Simulation summary

a-SiC:H with 42 at.% H (modeled as Si40C44H60), reaction Si-C + CH3OH → Si-OCH3 + H-C of one molecule with one Si-C bond, one Si–C bond (1.88 Å, chosen for a low saddle-point energy), Si under attack 4-fold coordinated by C, leaving C 4-fold by Si at 85°, 119° and 137° to the bond by r²SCAN+rVV10 (remark: this method missed its lab check on reaction energies; the glass is a bond-switching model; other bonds change too; the attacked bond doesn't fully break) → ΔEr with respect to the isolated gas molecule and the empty glass host (exothermic if < 0) 0.93 eV